Simulation summary

compound, symmetry, system, functional, remark, interstitial Cl–vacancy binding energy without zero-point correction (positive = attractive) [eV], "energy released when the vacancy captures an interstitial Cl atom (positive if exothermic, with r²SCAN zero-point correction) [eV]"
hexagonal Ti2AlC, "P63/mmc, #194", "Cl bound to the Al vacancy, chlorine with 6 Ti and 6 Al in its coordination shell", RPBE on rescaled r2SCAN geometries, not checked against measurements, 3.44, 3.46
hexagonal hafnium, "P63/mmc, #194", "one chlorine atom captured by a single vacancy, Cl coordinated by 5 Hf", r2SCAN+rVV10 on rescaled r2SCAN geometries, not checked against measurements, 1.15, 1.16